Cs₂Te₃ (Cmc2₁) was studied in r2SCAN+rVV10, where its electron mass (along a) equals 0.23 m_e, its electron mass (along c) equals 0.43 m_e and its electron mass (along b) equals 4.8 m_e.
CsRbMgPb (P2₁/m) was studied in r2SCAN, where its electron mass (along b) equals 0.12 m_e, its electron mass (at 5° from a) equals 0.14 m_e and its electron mass (at 5° from the normal to the ab plane) equals 0.21 m_e.
Within r2SCAN+rVV10, RbHBrF (Cm) is found to have an electron mass (at 20° from the normal to the bc plane) of 0.37 m_e, an electron mass (along b) of 0.41 m_e and an electron mass (at 20° from c) of 0.45 m_e.
Within r2SCAN, Rb4Hg3F10 (I4/mmm) is found to have an electron mass (in the ab plane) of 0.44 m_e and an electron mass (along c) of 1.0 m_e.
Within r2SCAN+rVV10, MnTh2Se5 (C2/c) is found to have an electron mass (along b) of 1.5 m_e, an electron mass (along c) of 2.8 m_e and an electron mass (normal to the bc plane) of 12 m_e.
KCeBr₄ (C2/m) was studied in r2SCAN+rVV10, where its electron mass (along b) equals 7.5 m_e.
Within r2SCAN, Li₂ErTmS₄ (P2/m) is found to have an electron mass (at 5° from the normal to the bc plane) of 0.57 m_e and an electron mass (across that direction) of 0.44 m_e.
K₂Sc₂As₂O (I4/mmm) was studied in r2SCAN, where its electron mass (in the ab plane) equals 0.21 m_e.
Within r2SCAN+U, K₂Mn(SO₄)F₃ (P2₁/c) is found to have an electron mass (along a) of 13 m_e.
ScH₂Br (R3̄m) was studied in r2SCAN+rVV10, where its electron mass (in the ab plane) equals 0.89 m_e and its electron mass (along c) equals 1.2 m_e.
Within r2SCAN+U, NiMn₃Sn₂(PO₄)₆ (P1) is found to have an electron mass (at 8° from [01−1]) of 13 m_e and an electron mass (at 8° from a) of 16 m_e.
LiAgCaBr₄ (Imma) was studied in r2SCAN+rVV10, where its electron mass (along b) equals 0.30 m_e, its electron mass (along c) equals 0.37 m_e and its electron mass (along a) equals 0.41 m_e.
FrAgCu₂Cl₄ (I222) was studied in r2SCAN+rVV10, where its electron mass (along a) equals 0.48 m_e, its electron mass (along b) equals 0.62 m_e and its electron mass (along c) equals 0.68 m_e.
Within r2SCAN+rVV10, TlInCl₂ (Amm2) is found to have an electron mass (along b) of 0.34 m_e, an electron mass (along a) of 0.35 m_e and an electron mass (along c) of 0.43 m_e.
C₁₁H₂₀N₂O (P2₁) was studied in r2SCAN+rVV10, where its electron mass (along b) equals 1.2 m_e, its electron mass (along c) equals 2.0 m_e and its electron mass (normal to the bc plane) equals 4.5 m_e.
FeSn₂Te₂F₂ (P4̄m2) was studied in r2SCAN, where its electron mass (in the ab plane) equals 0.66 m_e and its electron mass (along c) equals 0.89 m_e.